Calculated properties

orthorhombic SnCdO2 in Cmc21 by rVV10 => formation enthalpy -1.2 eV/atom
InBi in P63/mmc by GGA-PBE => formation enthalpy 0.1 eV/atom
rocksalt cesium fluoride, +4.5% (001) biaxial strain by GW (G₀W₀@PBEsol) => computed minimum direct band gap 8.316 eV
trigonal ordered AlAs0.5Sb0.5 in P3m1 by LDA (remark: doubtful: the gap is so narrow that the bands may be inverted) => harmonic mean of the directional hole effective masses 0.199 mₑ
tetragonal Ti2PbSrO6 in I-42m, with the lattice vectors of SrCaTi2O6 by GGA-PBEsol => mean distance to the closest neighbouring atom 2.064 Å, mean distance d_avg of the 8 nearest atoms from the Pb site 2.649 Å
tetragonal CrZrNbN3 in I4mm, -0.5% (001) biaxial strain by GGA-PBE => D(E) averaged from about 0.4 eV below to about 0.4 eV above EF 0.405 states/eV per atom, strain energy per atom 0.903 meV per atom, mean biaxial stress (tension positive) -2.687 GPa
orthorhombic CrGd2SbO7 in Imma by PBE+U => volume 13 Å3/atom
rhombohedral CoAuF3 in R-3c by PBE+U => volume 13 Å3/atom
Ba2CeWS6 in P4/mmm by GGA-PBE (remark: doubtful: it includes the strain energy of another functional's geometry) => formation enthalpy -1.4 eV/atom
hexagonal MnCa6N5 in P63/mcm, treated as non-magnetic by GGA-PBEsol => volume 17 Å3/atom
SnSSe, sheet by HSE06@PBE (remark: doubtful) => ionization potential (IP) 6.8 eV
monoclinic NbScCa4Se8 in C2/m by PET-MAD-S 1.6 (machine-learned potential) => bulk modulus 49 GPa